Computed values

1. bare (0001) face of cobalt, reaction C6H9* + H2O → hexyne + OH* at a full inhibitor layer of 3-hexyne (bound by hexyne → C6H9* + ½ H2; 3.4 per nm²), cell footprint 1.47 nm²: r²SCAN+rVV10 H-C distance at the transition state (a bond that the reaction forms) 1.41 Å, O-H distance at the transition state (a bond that the reaction breaks) 1.21 Å, C-Co distance at the transition state (a bond that the reaction breaks, shortest of 7) 2.03 Å, C-Co distance at the transition state (a bond that the reaction breaks, longest of 7) 2.43 Å, lower bound on the transition state's imaginary frequency 1321 cm-1, zero-point correction to the transition-state energy (relative to the separated reactants) -0.03 eV